DFT results

Pb7SnSe8 [Fm-3m, cubic], -0.5% (001) biaxial strain; r2SCAN-L; strain energy 0.659 meV atom⁻¹; average in-plane stress (tensile positive) -0.696 GPa
Cd4SeTeS2 [Amm2, orthorhombic], +1.6% (100) biaxial strain; PET-OMat-S+D3(BJ) (machine-learned potential); strain energy 3.372 meV atom⁻¹; average in-plane stress (tensile positive) 1.191 GPa